First-principles data

molybdenum phosphide (P3m1, #156) / DFT-PBEsol / DOS near E$_F$ (about ±0.4 eV): 0.407 states/eV per atom
V2S2SeTe (P3m1), Sc substituting for V (next to 3 Se and 3 Te), 25% Sc / DFT-PBE / DOS near E$_F$ (about ±0.4 eV): 0.542 states/eV per atom / degree of spin polarisation around E$_F$: -23.65 % / total spin magnetic moment of the cell: 2.4 μ_B / highest spin moment of any atom: 0.860 μ_B